Simulation summary

Within hybrid DFT (HSE06), Zn2Y [Fd-3m] is found to have a computed band gap of 0.0 eV.